filled skutterudite BaFe4P12 by DFT-r2SCAN → net magnetic moment 0.08 μB per atom
Ag2CuO2 (space group Immm, #71) by DFT-r2SCAN → net magnetic moment 0.00 μB per atom